| Compound | Space group | Theory | Formation enthalpy [eV per atom] | observed |
|---|---|---|---|---|
| HgF | I4/mmm | DFT-r2SCAN | -1.36 | formation enthalpy = -485 kJ/mol for Hg2F2, or -1.257 eV/atom |
| rhombohedral LiNi₂FeO₆ | R3̄ | r2SCAN+U | -1.18 | - |
| 1T-Lu₂CCl₂ | P3̄m1 | r2SCAN+rVV10 | -1.88 | - |
| cubic Rb₂Ba₄O | F4̄3m | DFT-PBE | -0.60 | - |
| cubic RbNa₃TiS₄ | P4̄3m | DFT-HSE06 | -1.39 | - |
| antifluorite potassium chloroplatinate | - | r2SCAN+rVV10 | -1.52 | formation enthalpy = -1259 kJ/mol (298.15 K) |
| monoclinic CaNCl | C2/m | DFT-r2SCAN | -1.63 | - |
| La2RuAl | Fm-3m | DFT-PBEsol | -0.10 | - |
| trigonal CaPt₆B₄ | P3̄m1 | r2SCAN+rVV10 | -0.40 | - |
| NaSnSb | P63mc | r2SCAN+rVV10 | -0.31 | - |
| rhombohedral KSbTe₂ | R3̄m | DFT-r2SCAN | -0.62 | - |
| tetragonal SrPd₂P₂ | I4/mmm | DFT-r2SCAN | -0.90 | - |
| trigonal NbSeCl | P3̄m1 | r2SCAN+D4 | -1.31 | - |
| T-La2CuO4 | I4/mmm | r2SCAN+rVV10 | -2.91 | - |
| Zr2N2Se | P-3m1 | HSE06+D3 | -1.88 | - |
| orthorhombic NbP₃ | Pnma | DFT-PBEsol | -0.38 | - |